the gas-phase dissociative ionization e⁻ + GeCl2(NH2) → GeCl(NH2)⁺ + Cl + 2 e⁻ was studied in PBE0-D3(BJ)//ωB97X-D3(BJ) (remark: not checked against measurements), where its thermochemical threshold at 0 K equals 11.45 eV.